Calculated properties

Task: estimate the r2SCAN+DMFT at 600 K with J = 0.91 eV and a fixed double counting result for the tungsten manganese boride W2MnB2 in P4/mbm, #127 (j: 0.91, double counting: fixed, bands: r2scan, kelvin: 600).
Answer: spectral weight on magnetic ions normalised to the total at the poorer edge of the DMFT energy gap, assigned 0 if there is no gap or a broad band sets it 0.00 %

Task: estimate the r2SCAN+rVV10 result for the (110) surface of beryllium indium telluride BeIn2Te4 in I-4, #82 (remark: may be polar).
Answer: surface energy γ 0.6 J m-2

Q: What does HSE06 give for C2LiMnO6 in P-1, #2?
A: The theoretical minimum direct band gap is 3.24 eV and the density is 3.21 g/cm^3.

Task: estimate the r2SCAN+rVV10 result for the copper molybdenum selenide Cu3MoSe4 in P-43m, #215.
Answer: minimum optical phonon frequency at q = 0 64 1/cm and highest zone-centre vibrational wavenumber excluding the longitudinal-optical (LO) shift 295 1/cm

Task: estimate the r2SCAN result for the (011) surface of calcium palladium germanide Ca2Pd4Ge3 in Cmce, #64.
Answer: surface energy γ 1.0 J m-2

Task: estimate the r2SCAN result for the Ba-Au compound BaAu in Pnma, #62.
Answer: bulk modulus B 34 GPa

Q: What does PBEsol+DMFT at 600 K, paramagnetic give for MnWO4 in P2/c?
A: The largest DMFT instantaneous local moment m_inst along the spin quantisation axis is 4.83 μ_B, the largest long-time local moment (z component, paramagnetic DMFT) is 4.80 μ_B and the paramagnetic DFT+DMFT gap is 2.75 eV.

Task: estimate the diffusion Monte Carlo on cohesion (with LDA's fixed nodes, against r2SCAN) result for BMgO3Rb in P2_13, #198.
Answer: cohesive energy correction ΔE_coh from diffusion quantum Monte Carlo -0.03 eV atom⁻¹

Q: What does r2SCAN give for the Ta-Mo-Os compound Ta3Mo2Os in P-3m1, #164?
A: The density is 15.65 g/cm^3, the energy relative to competing phases is 0 meV per atom, the cohesive energy per atom is 7.58 eV atom⁻¹ and the DOS(E_F) is 0.55 per eV per atom.

Q: What does AFQMC on cohesion (with the RPA's size correction) give for O5Sb2 in C2/c, #15?
A: The atomisation energy per atom calculated with AFQMC is 4.13 eV atom⁻¹ and the correlation share of E_coh is 58 %.
As measured, it has a cohesive energy of 4.2 eV per atom.

Task: estimate the r2SCAN result for the magnesium manganese germanide MgMnGe in P4/nmm, #129.
Answer: theoretical band gap 0.0 eV

Task: estimate the r2SCAN result for the lutetium manganese gallium carbide LuMn2Ga2C in P4/mmm, #123.
Answer: formation enthalpy -0.4 eV atom⁻¹

Q: What does r2SCAN+rVV10 give for chalcopyrite GeP2Zn?
A: The density is 4.21 g/cm^3, the energy relative to competing phases is -46 meV per atom and the cohesive energy per atom is 3.49 eV atom⁻¹.
In the lab, GeP2Zn (I-42d) shows a density of 4.17 g/cm³ (chalcopyrite).

Task: estimate the r2SCAN+rVV10 result for the copper tantalum sulfide CuTaS3 in Pnma, #62.
Answer: bulk modulus B 55 GPa

Task: estimate the r2SCAN result for the (110) surface of CaLaMgTaO6 in Pc.
Answer: surface energy γ 1.4 J m-2

Q: What does r2SCAN give for a (001)-oriented CoCu2O2S2Sr2 surface in I4/mmm, #139 (remark: may be polar)?
A: The surface energy γ is 1.5 J m-2.

Q: What does r2SCAN give for C15 ZrMo2 in Fd-3m?
A: The density is 8.60 g/cm^3, the energy relative to competing phases is -107 meV per atom, the cohesive energy per atom is 5.77 eV atom⁻¹ and the DOS(E_F) is 0.50 per eV per atom.
Experiment gives it a density of 8605 kg/m³ (C15 Laves, polycrystal, X-ray density).

Q: What does r2SCAN give for L12 FeNi3?
A: The energy released in the reaction with solid sulfur is 0.913 eV per S atom and the first-step mass gain due to S uptake is 41.5 %.

Task: estimate the r2SCAN+rVV10 result for SbSeI in Pnma.
Answer: bulk modulus B 21 GPa

Q: What does SCAN give for the barium magnesium telluride Ba2MgTe3 in Pnma, #62?
A: The density is 4.99 g/cm^3.

Q: What does r2SCAN give for TlSr2CaCu2O7 in P4/mmm?
A: The bulk modulus B is 128 GPa.

Q: What does r2SCAN+U give for CaTi3O7 in Pnma?
A: The bulk modulus B is 46 GPa.

Q: What does HSE06 give for the mercury cadmium telluride Hg4CdTe5 in P3m1, #156?
A: The theoretical minimum direct band gap is 0.18 eV.
Experiment gives Hg0.8Cd0.2Te (alloy, F-43m) a band gap of 0.16 eV (298 K, optical absorption).

Task: estimate the r2SCAN result for Fe3Ni4Al in I4/mmm.
Answer: density 7.82 g/cm^3, energy relative to competing phases 39 meV per atom, cohesive energy per atom 4.74 eV atom⁻¹ and DOS(E_F) 0.47 per eV per atom